DFT results

the study of a defect (r²SCAN+rVV10, against HSE06's band edges) predicts that an Al interstitial in monoclinic Bi$_3$SbTe$_6$ in P2$_1$/m, No. 11 has a formation energy of the defect with the Fermi level at mid-gap, under growth conditions that favour it of 0.31 eV and a formation energy of the interstitial with the Fermi level at midgap, referenced to the pure element of -0.71 eV.

RPA on RPBE's orbitals, for r²SCAN's lowest face gives GaAlN2 in P3m1 an E$_{surf}$ (RPA) of 2.18 J/m².

r²SCAN+rVV10 predicts that monoclinic TlNbOI$_4$(001) surface in C2, No. 5 has a surface formation energy of 0.24 J/m².

DFT (r2SCAN) gives a neutral Zn vacancy in orthorhombic ZrTiZnN in Cmcm, No. 63 a total magnetic moment change ΔM upon vacancy formation of 0.00 μ_B.

DFT (r2SCAN) predicts that rhombohedral Tb$_2$FeCo$_3$(11$\bar{2}$3) surface in R$\bar{3}$m, No. 166 has a surface formation energy of 1.58 J/m².

DFT (r2SCAN) predicts that monoclinic SrLaZnRuO$_6$(010) surface in Pc, No. 7 has a surface formation energy of 1.23 J/m².

DFT (r2SCAN) gives MnP-type PdSn a bulk modulus B$_0$ of 108 GPa.

DFT (r2SCAN) predicts that cubic samarium stannate (Sm$_2$Sn$_2$O$_7$) in Fd$\bar{3}$m, No. 227 has a hole polaron level depth (ε$_{pol}$ − E$_{VBM}$) of 1.35 eV and a self-trapping energy of the hole polaron of 0.39 eV.

r²SCAN+U gives monoclinic YMnTeO$_6$ in C2/c, No. 15 a volume of 12.4 A^3/atom.

PBE0 gives CoRh2O4 in Fd-3m a volume of 10.9 A^3/atom.

DFT (r2SCAN) predicts that a F interstitial in hexagonal Ni$_2$Si$_3$ in P6$_3$/mmc, No. 194 (remark: with the framework broken) has a binding energy (BE) of one additional F atom of 0.63 eV.

DFT (r2SCAN) predicts that orthorhombic Ga$_2$IrO$_6$ in Pnnm, No. 58 has a volume of 10.7 A^3/atom.

DFT (r2SCAN) gives tetragonal BaCo$_2$P$_2$(103) surface in I4/mmm, No. 139 (remark: on (103), next to Ba and P) an E$_a$(H$_2$(g) dissociative adsorption, r2SCAN) of 0.77 eV, a r2SCAN H$_2$* dissociation barrier of 0.98 eV, a H$_2$ dissociation TS energy (r2SCAN) of 0.77 eV and a r²SCAN co-adsorption energy of adjacent H$_2$ fragments of 0.74 eV.

r²SCAN+rVV10, for its lowest face predicts that orthorhombic Zr$_3$Bi$_2$Te in Cmcm, No. 63 has a surface energy γ of 0.83 J/m² and an electron work function of 3.98 eV.

DFT (r2SCAN) gives orthorhombic SrCuScTe$_3$ in Cmcm, No. 63 a r2SCAN-calculated ε$_{inf}$ of 9.70.

DFT (r2SCAN) gives FeSi-type ZrSb(100) surface an E$_{vac}$ − E$_F$ of 4.06 eV.